First-principles data

r2SCAN gives rhombohedral Ni₃C (+2.4% biaxial strain in the (0001) plane, other dimensions held) an average nearest-neighbor distance ⟨dNN⟩ of 1.885 angstrom, a minimum first-shell distance around Ni of 1.885 angstrom and a longest Ni–X distance (X = first-shell neighbor) of 1.885 angstrom.

r2SCAN predicts that AgPt₆Sb [Fm3̄m] (on the lattice of Pt6CuSb) has an average nearest-neighbor distance ⟨dNN⟩ of 2.798 angstrom and a ⟨d⟩ from the Ag site to its 12 NNs of 2.798 angstrom.

r2SCAN gives WTa₄ [R3̄m] (-4.5% uniaxial strain along [11-20], other dimensions held) an average nearest-neighbor distance ⟨dNN⟩ of 2.725 angstrom, a minimum first-shell distance around Ta of 2.709 angstrom and a longest Ta–X distance (X = first-shell neighbor) of 3.263 angstrom.

r2SCAN gives ZnCu₂CdBa [I4̄m2] (on the lattice of BaCdAu2Zn) an average nearest-neighbor distance ⟨dNN⟩ of 2.883 angstrom and a ⟨d⟩ from the Cu site to its 5 NNs of 2.777 angstrom.

r2SCAN predicts that Sr2Nb2O7 [C2/m] (on the lattice of Ca2Nb2O7) has an average nearest-neighbor distance ⟨dNN⟩ of 1.924 angstrom and a ⟨d⟩ from the Sr site to its 6 NNs of 2.384 angstrom.

r2SCAN predicts that SnZnSeO₆ [P312] (on the lattice of CdSnSeO6) has an average nearest-neighbor distance ⟨dNN⟩ of 1.913 angstrom and a ⟨d⟩ from the Zn site to its 6 NNs of 2.289 angstrom.

r2SCAN predicts that Ga₂AgLiSe₃Te [P1] (on the lattice of LiAgAl2Se3Te) has an average nearest-neighbor distance ⟨dNN⟩ of 2.488 angstrom and a ⟨d⟩ from the Ga site to its 4 NNs of 2.469 angstrom.

r2SCAN+rVV10 gives VZrSe₂Te₂ [P2/m] (on the lattice of ZrHfSe2Te2) an average nearest-neighbor distance ⟨dNN⟩ of 2.685 angstrom and a ⟨d⟩ from the V site to its 6 NNs of 2.725 angstrom.